DFT results

r²SCAN+rVV10 predicts that a silver substitutional on ruthenium (14-fold site) in NbRu₂RhAl₂ intermetallic (space group P4mm) (sublattice concentration 1/8) has a substitution energy of 1.80 eV. r2SCAN gives Ba₂MgIrO₆ (barium magnesium iridium oxide) (space group Fm3̄m) (remark: not the ground state) a density of states within about 0.4 eV of the Fermi level of 0.172 states/eV per atom, a spin polarisation near the Fermi level of 64.92 % and a largest spin moment on one atom of 1.535 μB. HSE06 gives the (100) facet of NaCd₂InS₄ (sodium cadmium indium sulfide) (space group I4̄2m) (slab thickness = 6.0 Å) an electron affinity of 3.78 eV. HSE06 gives the (100) facet of Pt₄Au intermetallic (space group I4/m) (slab thickness = 9.4 Å) a density of states within about 0.2 eV of the Fermi level of 1.036 states/eV per atom. GAM gives Sr₅Sb₄O₁₅ (space group P3̄m1) a theoretical band gap of 0.00 eV. PBEsol predicts that MgGa₂S₂Te₂ (space group P1) has an energy of formation of -0.65 eV/atom. MACE-MPA-0 (machine-learned potential) predicts that Ti₅Ga₁₁ intermetallic (space group P4mm) has a shear modulus (Hill average) of 55.82 GPa, a Young's modulus (Hill average) of 142.5 GPa, an elastic constant C11 of 173.9 GPa, an elastic constant C12 of 84.86 GPa, an elastic constant C13 of 68.45 GPa and an elastic constant C33 of 166.5 GPa. r²SCAN+rVV10 predicts that the (11-20) surface of GaB3N3P (space group P3m1) (7.2 Å film) has a surface energy of 0.21 J/m2. PBEsol predicts that a neutral vacant nitrogen site (site 1 of 2) in Zr₃N₂ (zirconium nitride) (space group R3m) (35 atoms per supercell) has a density of states within about 0.4 eV of the Fermi level of 0.629 states/eV per atom. PET-OMat-S+D3(BJ) (machine-learned potential) predicts that IrAsTe (space group Pmn21) has an energy of formation of -0.42 eV/atom. r2SCAN gives a neutral In vacancy (site 1 of 2) in Ti5AuIn4 (space group P4/mmm) (40-atom cell) a density of states within about 0.4 eV of the Fermi level of 0.925 states/eV per atom. HSE12s predicts that In substituting for Ag in AgAlO2 (space group P63/mmc) (25% In) has a theoretical gap between filled and empty levels of 0.077 eV. r2SCAN predicts that Y₂ScGe₂ (yttrium scandium germanide) (space group P4/mbm) has a density of states within about 0.2 eV of the Fermi level of 0.750 states/eV per atom. HISS gives the (100) facet of CoVO₄ (cobalt vanadium oxide) (space group Cmcm) (slab thickness = 8.1 Å) an electron affinity of 4.61 eV. PBEsol+DMFT gives Ni₆Zn₂N (nickel zinc nitride) (space group Fm3̄m) a largest lasting moment of a d shell in the paramagnet of 0.073 μB, a largest instantaneous moment of a d shell of 1.015 μB and a mass enhancement of the quasiparticles of 1.502. mTASK predicts that MoRu4Al3 (space group P4/mmm) has a density of states within about 0.4 eV of the Fermi level of 0.344 states/eV per atom. PBEsol gives the (100) facet of PdAuAgIn intermetallic (space group I4̄m2) (slab thickness = 8.3 Å) a work function of 4.54 eV. PET-OMAD-S (machine-learned potential) gives ZnCdHg₄Se₂Te₄ (space group C2) (remark: doubtful: it relaxed to a cell whose proportions differ from the given one's by over 8%) an energy of formation of -0.19 eV/atom. r²SCAN+rVV10 gives a nickel substitutional on platinum (site 1 of 5) in Pt₁₂InSn₃ intermetallic (space group P4/mmm) (sublattice concentration 1/24) a substitution energy of 0.49 eV. SOGGA predicts that MgCdSeTe (space group I212121) (remark: doubtful: it includes the strain energy of another functional's geometry) has an energy of formation of -0.66 eV/atom. PBEsol predicts that Ta3Si2 (space group P4/mbm) has a volume of 15.5 Å³/atom. rev-vdW-DF2 gives the (010) surface of IrP2 (space group P21/c) (11.6 Å film) an electron affinity of 5.27 eV. HSE06 predicts that an Al₅As₃Sb₂(100) slab (space group Imm2) (slab thickness = 8.3 Å) has a mean distance to the nearest neighbour of 2.481 Å, a distance between the film's outermost nuclei of 7.093 Å and a shortest distance between two atoms of 2.427 Å. PBEsol gives Nb₃MoN₄ (niobium molybdenum nitride) (space group P6̄m2) a density of states within about 0.4 eV of the Fermi level of 0.339 states/eV per atom.